Computed values

formula & case & theory & remark & result \\
\hline
a free-standing (011) film of 8 cation layers cut from polar orthorhombic (Pca21) Hf0.5Zr0.5O2 & polar axis c, Hf and Zr in alternate planes, with 1 × (O replaced by NH) on each face per 37 Å² cell, faces named by its polarization as cut & one-shot HSE06 on r2SCAN+rVV10 orbitals and geometries & not checked against measurements; the film left that phase as it relaxed, and what it became depends on the search; sensitive to the arrangement of H; the k-mesh can miss a band edge & ionization energy (IE) of the surface toward which the polarization points 6.03 eV; ionization energy of the negative polar surface 6.06 eV; electron affinity (EA) on the face with positive polarisation charge 1.24 eV; electron affinity E$_{vac}$ − E$_{C}$ on the side with negative bound polarization charge 1.27 eV; theoretical energy band gap (counting any surface states) 4.79 eV \\
unsupported (100) nanosheet comprising 6 cationic layers of antipolar Pbca-HfO$_{2}$ & indexed on a 10.0 × 5.2 × 5.0 Å cell, with 2 × (O replaced by NH) on each face per 26 Å² cell & HSE06 on r2SCAN+rVV10 geometries & this method missed its lab check; sensitive to the arrangement of H; the k-mesh can miss a band edge & average bulk-referenced IP of the two surfaces 7.02 eV \\
a free-standing (110) film of 8 cation layers cut from polar orthorhombic (Pca21) ZrO2 & polar axis c, in-plane lattice relaxed, with areas as cut, bare & r2SCAN+rVV10 & the same calculation in HSE06 missed its lab check; the k-mesh can miss a band edge & average bulk-referenced IP of the two surfaces 6.17 eV \\